Calculated properties

GaNi$_{14}$Mo (P4/mmm, #123), Pt atom occupying a Ni lattice site (PtNi) (site 1 of 5), 1 in 28
functional: PBEsol
electronic DOS in a window of about ±0.4 eV centered on the Fermi energy: 1.425 states/eV per atom
degree of spin polarisation around E$_F$: -26.39 %
total magnetic moment per cell: 7.306 μB
largest atomic spin magnetic moment: 0.618 μB

ordered Zr$_{0.5}$Ti$_{0.5}$Se$_2$ (P2/m, #10), Li atom occupying a Ti lattice site (LiTi), 1 in 4
functional: r²SCAN+D3(BJ)
electronic DOS in a window of about ±0.4 eV centered on the Fermi energy: 0.417 states/eV per atom

VNbO$_5$ (P2$_1$/m, #11)
functional: HSE06+D3
average nearest-neighbor distance for vanadium atoms: 1.641 angstrom
average nearest-neighbor distance for niobium atoms: 1.687 angstrom

NaYCoWO6 (P21), neutral Y-on-W antisite, 40-atom cell
functional: HSE06
calculated HOMO-LUMO gap: 2.406 eV
total magnetic moment per cell: 15 μB
largest atomic spin magnetic moment: 3.087 μB

AuLaSi (P6$_3$/mmc, #194), neutral La self-interstitial (La$_{\mathrm{i}}$), 24-atom cell, from the pure elements
functional: r²SCAN+SOC
remark: doubtful: it includes the strain energy of another functional's geometry
formation enthalpy: 2.45 eV

CoRhRuMo (Pm, #6), neutral vacancy on the Mo sublattice (VMo) (site 2 of 2), 32-atom cell
functional: HSE06
electronic DOS in a window of about ±0.4 eV centered on the Fermi energy: 0.511 states/eV per atom
degree of spin polarisation around E$_F$: -2.06 %
total magnetic moment per cell: 12.86 μB
largest atomic spin magnetic moment: 2.234 μB

SnCu$_4$SiS$_6$ (Cm, #8)
functional: r2SCAN
G$_H$: 31.57 GPa
isotropic Young's modulus in the Voigt–Reuss–Hill (VRH) scheme: 83.52 GPa
E$_{mix}$ (ref. Cu$_2$SiS$_3$ and Cu$_2$SnS$_3$, both Imm2): 4.272 meV/atom
polycrystalline Poisson's ratio ν (Hill average): 0.323
isotropic aggregate V$_P$: 5.243 km s⁻¹
speed of sound (shear waves, polycrystal): 2.682 km s⁻¹

ZrTiCN (R3m, #160), neutral vacancy on the C sublattice (VC), 28-atom cell
functional: r2SCAN
electronic DOS in a window of about ±0.4 eV centered on the Fermi energy: 0.304 states/eV per atom